First-principles data

[r2SCAN+rVV10] H-Ge(110) surface with each top Ge atom singly terminated, etch step (*Ge)(*GeH)2Ge(OH) + HF(g) → (*Ge)(*GeH)GeF(OH) + *GeH2 (HF breaking the Ge-Ge chain bond), in-plane cell area of 1.36 nm²: Ge-F distance at the transition state (a bond that the reaction forms) = 2.08 Å, Ge-H distance at the transition state (a bond that the reaction forms) = 1.70 Å, scissile F–H bond length in the transition structure = 1.33 Å, TS bond distance of the Ge–Ge bond cleaved in the reaction = 2.99 Å, lower bound on the imaginary frequency of the transition state = 771 cm^-1